* tetragonal Zn4PS2Cl (space group I-42m, no. 121): HSE06 magnetic moment 0.00 μB/atom
* tetragonal MgGa3 (space group I-42d, no. 122): r2SCAN+rVV10 magnetic moment 0.00 μB/atom
* orthorhombic RbGdZnSe3 (space group Cmcm, no. 63): r2SCAN+rVV10 magnetic moment 0.00 μB/atom
* triclinic Ag16ZnIn15Se16S15At (space group P1, no. 1): HSEsol magnetic moment 0.00 μB/atom
* trigonal YHf2N3 (space group P-3m1, no. 164): r2SCAN magnetic moment 0.00 μB/atom
* chalcopyrite lithium indium diselenide (space group I-42d, no. 122): HSE06+D3 magnetic moment 0.00 μB/atom
* orthorhombic Mg19Cd5Te23 (space group Amm2, no. 38): r2SCAN+rVV10 magnetic moment 0.00 μB/atom
* tetragonal ordered Ga0.5Al0.5As (space group P4_12_12, no. 92): r2SCAN+rVV10 magnetic moment 0.00 μB/atom
* rhombohedral Ce2OsIr3 (space group R-3m, no. 166): r2SCAN (remark: the magnetic order is undecided) magnetic moment 0.20 μB/atom
* rhombohedral RbNbSe2 (space group R3m, no. 160): r2SCAN+rVV10 magnetic moment 0.00 μB/atom
* Ti6Si8SbSe (space group Imm2): r2SCAN magnetic moment 0.00 μB/atom
* Ca6Ni2Zn3As6 (space group P-62m): r2SCAN+rVV10 magnetic moment 0.00 μB/atom